{"formula": "3C-silicon carbide", "sg": "F4̄3m", "case": "Cu on the Si site, 3C polytype, charge +1, spin 1, about C3v symmetry, nucleus: C with 4 Si at 1.89 Å, 4.73 Å from the atom with the most spin, mean of 3 alike", "xc": "DD-PBE0 on HSE06 geometries", "¹³C Fermi contact term a [MHz]": 3.23, "axial component b of the carbon-13 hyperfine tensor (A∥ = a + 2b) [MHz]": 1.56, "atomic spin population (Voronoi partitioning) [electrons]": 0.026}